First-principles data

| formula | symmetry | system | method | remark | result |
|---|---|---|---|---|---|
| neutral P atom interacting with a neutral Rb atom in vacuum | - | pair potential normalized to the Coulomb repulsion of the bare nuclei, lowest electronic state obtained | scalar-relativistic r2SCAN | not checked against measurements | V(r)/[Z₁Z₂e²/(4πε₀r)] at a separation of 0.5 Å 0.0707; V(r)/[Z₁Z₂e²/(4πε₀r)] at a separation of 0.6 Å 0.0477; V(r)/[Z₁Z₂e²/(4πε₀r)] at a separation of 0.7 Å 0.0339; V(r)/[Z₁Z₂e²/(4πε₀r)] at a separation of 0.8 Å 0.0254; V(r)/[Z₁Z₂e²/(4πε₀r)] at a separation of 0.9 Å 0.0195; V(r)/[Z₁Z₂e²/(4πε₀r)] at a separation of 1 Å 0.0147 |
| clean copper (111) surface | - | ordered monolayer of the phosphonic acid C4H11O3P (R-PO(OH)2 → RPO3* + H2, R = butyl) | r2SCAN+rVV10 on rev-vdW-DF2 geometries | not checked against measurements; a small difference, which magnifies errors | energy change per molecule added on taking the packing density from 3.64 to 4.55 per nm² (negative if energy is released) -2.4 eV |
| amorphous mixed oxide of indium, gallium and zinc in the atomic proportions 1:3:6 | - | O atom (bonded to 4 Zn; 3.35 Å from the defect) at an O vacancy (charge 0; the missing O was bonded to 1 Ga and 2 Zn; nearest metals Ga at 1.5 Å, Zn at 1.6 Å, Zn at 2.6 Å, Ga at 2.9 Å and Zn at 3.7 Å) | r2SCAN meta-GGA | not checked against measurements; a learned potential made the glass; includes a lasting rearrangement of the glass; with the core hole its sign may differ | initial-state O 1s binding energy relative to the average for oxygen in the defect-free film -0.11 eV; defect-induced initial-state shift in the O 1s binding energy of the same atom -0.10 eV |
| Si–O bond-breaking reaction of Si(OH)3-OSn(OH)3 (a molecular model of tin silicate) with HF and H3O⁺ acting together in water | - | 1 M pre-complexed etchant, +3 explicit H2O, associative route | PBE0-D3(BJ)/SMD//B3LYP-D4 | this method missed its lab check; the change with temperature is unreliable; the metal has fewer neighbors than in many solids, so may react far more easily than its film; the metal may hold too few waters; forms with a further bridge, which can be much lower, were left out | log₁₀(k_TST/s⁻¹) per bond (80 °C, [preassociated etchant] = 1 M) 5.3 |
| gaseous Si(SiCl3)Cl2 | - | name: dichloro(trichlorosilyl)silicon | ωB97X-D3(BJ) | - | Hirshfeld partial charge on the central silicon atom 0.19 e; Hirshfeld charge on the trichlorosilyl ligand -0.01 e; Hirshfeld charge of each terminal chlorine attached directly to the central silicon -0.09 e; Hirshfeld spin population on the central Si atom 0.65; Hirshfeld spin population on the trichlorosilyl ligand 0.15; Hirshfeld spin population of each monatomic Cl ligand on the central Si 0.1 |
| A-type lanthanum oxide | - | nitrogen at an interstitial site (N_i), minimum-energy geometry along the jump path | GGA-PBEsol | not checked against measurements | P_min (q = -3, E_F at VBM), lowest principal value of the elastic dipole tensor P_ij (P > 0 for expansion) 9.4 eV; elastic dipole tensor, middle principal component, q = -3, E_F at VBM, positive if the defect expands the lattice 14.3 eV; largest elastic dipole eigenvalue at charge -3, Fermi energy at the valence-band maximum (positive if the lattice expands) 14.3 eV |
| gas-phase reaction Zr(iBu)4 → ZrH(iBu)3 + Me2C=CH2 | - | - | ωB97M(2)//PBE0-D3(BJ) | not checked against measurements | enthalpy change of the reaction at 298 K 100.8 kJ mol⁻¹ |
| gas-phase dissociation LaCp2⁺ → LaCp⁺ + Cp | - | - | ωB97M-V//ωB97X-D3(BJ) | not checked against measurements | ΔE of dissociation at 0 K 4.48 eV |
| gallium zinc oxide (amorphous, 2 Ga per 1 Zn) | - | O atom (bonded to 2 Ga and 1 Zn at 1.83 to 1.98 Å) (the higher in coupling of 2 such), quenched structure 2, no defects | HSE06 on r2SCAN geometries | such values missed their lab check; a learned potential made the glass | oxygen-17 quadrupolar coupling C_Q 5.61 MHz |
| AlEt3 adsorbed on Si(110), with one H on each top Si atom | - | undissociated, 0.80 molecules/nm² | r2SCAN+rVV10 | - | distortion energy of the surface on adsorption 0.01 eV; energy cost of distorting the adsorbate from its free geometry to its adsorbed geometry 0.05 eV; adsorbate-slab interaction energy, excluding deformation energies -0.65 eV; ΔE_c,nl on adsorption (nonlocal dispersion term) -0.40 eV |
| the reaction SiF2I* → SiFI* + F* on Si-terminated tetragonal WSi2(112) | - | - | rev-vdW-DF2 | this method missed its lab check | activation energy (E_a) relative to the adsorbed reactant state 0.35 eV |
| aqueous [Bi(NH3)(H2O)7]³⁺ ion | - | DD-8 geometry, singlet | B3LYP-D4/C-PCM with no outer waters | - | Bi–N(ammine) bond distance 2.430 Å; shortest Bi–O(aqua) bond length 2.506 Å; longest Bi–O(aqua) distance 2.669 Å |
| aqueous cleavage of the Si-O bond of Si(OH)-O at a corner of the cage Si4O6, whose other corners bear H (a cluster model of SiO2) by water | - | microsolvated by 3 additional waters, in pure water, associative channel, not the lowest located | r2SCAN-D4/SMD//B3LYP-D4 | this method missed its lab check | effective activation Gibbs energy at 25 °C (maximum rise above the lowest preceding minimum, reactants included) 57.8 kJ mol⁻¹ |
| discandium carbide | P-3m1, #164 | - | r2SCAN+rVV10//rev-vdW-DF2 | not checked against measurements; counts from a magnetic state of an element, which rev-vdW-DF2 finds nonmagnetic | free energy of formation at 200 °C from harmonic phonons -0.570 eV/atom; free energy of formation at 300 °C from harmonic phonons -0.568 eV/atom; free energy of formation at 400 °C from harmonic phonons -0.567 eV/atom |
| pristine W(100) | - | one impact of a neutral 15 eV He atom, 0° off-normal, 0 K slab, initial line of flight 1.86 and 1.99 Å from two W atoms of the top layer, depth z positive into the slab from the outermost host atom | r2SCAN molecular dynamics | one trajectory, not a mean | projectile d_NN (t = 0.5 fs) 3.50 Å; projectile d_NN (t = 2.9 fs) 2.97 Å; projectile d_NN (t = 5.4 fs) 2.50 Å; projectile d_NN (t = 7.8 fs) 2.12 Å; projectile d_NN (t = 10.4 fs) 1.89 Å; projectile d_NN (t = 13.3 fs) 1.53 Å |
| Ruddlesden–Popper (RP) compound Sr4Ti3O10 | - | (001) film at 0% biaxial strain, space group Cmce | r2SCAN+rVV10 | not checked against measurements; its symmetry isn't settled | Ti effective coordination number 6; greatest distance of any Ti atom from its ideal site 0.05 Å; greatest distance of any O atom from its ideal site 0.05 Å |